Simulation summary

| crystal | symmetry | system | method | remark | result |
|---|---|---|---|---|---|
| Mo | Im-3m | pair formed by an off-center F_Mo substitutional defect and an interstitial B atom, supercell: 108 sites, separation: 1.47 Å, shared host neighbors: none, Mo neighbors: 5 for B, 5 for F | RPBE on rescaled r²SCAN geometries | not checked against measurements; may include binding to the vacancy beside F; the interaction reaches far, so further shells and periodic images may matter | E<sub>bind</sub> (> 0 attractive, < 0 repulsive) 1.622 eV |
| single Ga atom on free-standing monolayer 1H-TaS<sub>2</sub> with one S of the top layer substituted by O | - | - | rev-vdW-DF2 | the same calculation in r2SCAN+rVV10 missed its lab check | depth of the deepest binding site below the free-atom energy (positive if bound) 3.28 eV; transition-state energy relative to the isolated atom, for passage through the sheet 1.14 eV; formation energy at the most stable site, referenced to bulk Ga -0.62 eV; formation energy of the pass-through transition state, referenced to bulk Ga 3.81 eV; most favorable site energy, adatom on the perfect sheet as reference -0.04 eV; transition-state energy of through-layer migration, adatom on the pristine layer as reference 4.38 eV |